Simulation summary

CrCuS$_{3}$Sr (Cmcm, no. 63), magnetic ordering: 120° spiral by PBEsol+U -> highest spin moment of any atom 2.964 μB, ΔE relative to the FM-initialised state 28.55 meV per Cr atom